Within r2SCAN+U, calcium-ferrite-type CaCo₂O₄ is found to have a modulus of rigidity of 134 GPa and a Young's modulus of 332 GPa.
Na₂SrGeSb₂(PO₄)₆ (#15) was studied in DFT-r2SCAN, where its modulus of rigidity equals 37 GPa and its Young's modulus equals 90 GPa.